Within r2SCAN+rVV10, the (11-3) surface plane of triclinic OsY6I10 (space group #2) (outermost layer 4 I (out of Y4OsI10), subsurface Y, Y4OsI6 (out of Y4OsI10) and Y) is found to have a surface energy γ of 0.36 J/m2. Within DFT (r2SCAN), the (010) surface plane of triclinic ordered NiGe0.125Si0.875 (space group #2) (outermost layer Ni, subsurface Si, Ni, Si and Ge) is found to have a surface energy γ of 1.90 J/m2. Within DFT (r2SCAN), the (100) surface plane of ScLiSi2O6 pyroxene (space group #15) (outermost layer half a plane of O, subsurface O, Si, half a plane of O and LiSc) is found to have a surface energy γ of 1.25 J/m2. Within DFT (r2SCAN), the (001) surface plane of tetragonal MgKP (space group #129) (outermost layer K, subsurface P) is found to have a surface energy γ of 0.18 J/m2. The (101) surface plane of monoclinic Ir2Ca3C (space group #15) (outermost layer Ca, subsurface Ir) was studied in DFT (r2SCAN), where its surface energy γ equals 0.98 J/m2. Within DFT (r2SCAN), the (101) surface plane of tetragonal W7Ti (space group #123) (outermost layer half a plane of TiW, subsurface 2 W) is found to have a surface energy γ of 3.78 J/m2. The (21-34) surface of Bi6NbO12 (space group R-3) (ending in 4 O over Bi6NbO4) was studied in DFT (r2SCAN), where its surface energy γ equals 0.50 J/m2. The (101) surface of PdNF (space group P-1) (ending in F over Pd) was studied in r2SCAN+rVV10, where its surface energy γ equals 0.53 J/m2.